Computed values

PBEsol run on (1 0 0)-oriented tetragonal TiIrCoGe surface (space group I-4m2, no. 119), 5.8 Å film finished: workfunction = 4.3 eV
HSE06 run on monoclinic In2GaAs3 (space group Pm, no. 6), sulfur-on-arsenic substitution (site 3 of 6), 1 in 12 (remark: doubtful: it includes the strain energy of another functional's geometry) finished: ΔE_sub = 0.3 eV
LDA run on trigonal Ga2AlN2P (space group P3m1, no. 156) finished: density of states N(E) averaged over approximately EF ± 0.4 eV = 0.098 states/eV per atom
r2SCAN run on orthorhombic CaV2O5 (space group Cmcm, no. 63) (remark: doubtful) finished: hole effective mass mh* harmonically averaged over directions = 5.859 mₑ